Calculated properties

## GaMo2C MAX phase, antimony on the molybdenum site (SbMo), 1 in every 16 substituted
r²SCAN results
ΔE_sub: 4.07 eV

## rhombohedral Al4C3 (space group R-3m, rhombohedral), vanadium on the aluminum site (4-fold site), 1 in every 36 substituted
TM results
remark: doubtful: it includes the strain energy of another functional's geometry
ΔE_sub: 1.49 eV

## beta-MoMgO4, zinc on the magnesium site (ZnMg) (site 2 of 2), 1 in every 4 substituted
LDA results
remark: doubtful: it includes the strain energy of another functional's geometry
ΔE_sub: 3.18 eV

## TiAl3-type InPd3, lead on the indium site (PbIn), 1 in every 8 substituted
GGA-PBEsol results
ΔE_sub: 0.72 eV

## Sr2ZnO3 (space group Immm), S substituting for O (next to 1 Zn), 1 in 15
r²SCAN+D4 results
ΔE_sub: 2.22 eV

## In7P2As4Sb (space group Cm, monoclinic), gallium on the indium site (GaIn) (site 7 of 7), 1 in every 21 substituted
TM results
remark: doubtful: it includes the strain energy of another functional's geometry
ΔE_sub: -0.16 eV

## Mo2Ga2C (space group P63/mmc), As substituting for Ga, 1 in 16
HSE06 results
remark: doubtful
ΔE_sub: -0.14 eV

## Sn2Sb2STe4 (space group P-3m1), Br substituting for Te (6-fold site), 1 in 16
optPBE-vdW results
ΔE_sub: -0.47 eV

## IrRuTaSc (space group F-43m, cubic), molybdenum on the tantalum site (MoTa), 1 in every 8 substituted
rMS-RPBEl results
remark: doubtful: it includes the strain energy of another functional's geometry
ΔE_sub: 1.37 eV

## ZrTi3V8 (space group P3m1), Ta substituting for Ti (next to 1 Ti, 12 V and 3 Zr), 1 in 9
PET-OMat-S (machine-learned potential) results
ΔE_sub: -0.48 eV

## PtBiSe (space group P213), W substituting for Bi, 1 in 8
r²SCAN+SOC results
remark: doubtful: it includes the strain energy of another functional's geometry
ΔE_sub: 2.54 eV

## PdCs2H2 (space group Pnnm, orthorhombic), platinum on the palladium site (PtPd), 1 in every 6 substituted
GGA-PBEsol results
ΔE_sub: -0.32 eV